DFT results

When the recoil ejection of AlCl from the surface of initially bare Al(100), then modified (added Cl: 6.3 per nm²) (kick along the outward normal to the group fragment of 1 Al and 1 Cl as a whole with ligands that it shared with its neighbours, which has 7 Al-Al and 1 Cl-Al bonds to the surface and whose Al lies 5.03 Å below the highest atom, 1.27 nm² cell at 0 K, one trajectory after a recoil of 4.885 eV) is calculated with r²SCAN molecular dynamics, the largest displacement in the slab (as the fragment of 1 Al and 1 Cl comes clear) is 1.37 Å. When the recoil ejection of MgCl from the surface of initially bare MgO(100), then modified (O replaced by 2 Cl: 0.7 per nm²) (kick along the outward normal to the group MgCl as a whole with ligands that it shared with its neighbours, which has 4 Mg-O and 3 Cl-Mg bonds to the surface and whose Mg lies 2.45 Å below the highest atom, 1.41 nm² cell at 0 K, one trajectory after a recoil of 15.18 eV) is calculated with r²SCAN molecular dynamics, the largest substrate-atom displacement u_max at the instant the emitted MgCl gets clear is 0.79 angstrom. We ran r²SCAN molecular dynamics on the recoil ejection of H3O from the surface of surface of amorphous HfO2, initially bare, with 10.0 HBr per nm² added (0 K, 1.19 nm² cell, one trajectory, 6.074 eV kick of H3O as one unit along the outward surface normal, not covalently bound, O 1.36 Å beneath the topmost atom) (remark: a learned potential made the glass) and found that its largest substrate-atom displacement u_max at the instant the emitted H3O gets clear is 0.15 angstrom. We ran r²SCAN molecular dynamics on the recoil ejection of NH2 from the surface of AlN(10-10), with one NH2 on each top Al and one H on each top N (kick along the outward normal to the group NH2 as a whole, which has 1 N-Al bond to the surface and whose N lies 0.77 Å below the highest atom, 0.93 nm² cell at 0 K, one trajectory after a recoil of 5.448 eV) and found that its largest substrate-atom displacement u_max at the instant the emitted NH2 gets clear is 0.75 angstrom. When the recoil ejection of CuCl from the surface of clean Cu(110) + 8.4 Cl/nm² (single trajectory, E_recoil = 5.587 eV, whole-group kick of CuCl (shared ligands counted) outward along the normal, 7 Cu-Cu + 1 Cu-Cl + 2 Cl-Cu anchoring bonds, Cu depth 1.82 Å below the highest atom, 0.72 nm² cell at 0 K) is calculated with r²SCAN molecular dynamics, the largest substrate-atom displacement u_max at the instant the emitted CuCl gets clear is 0.94 angstrom.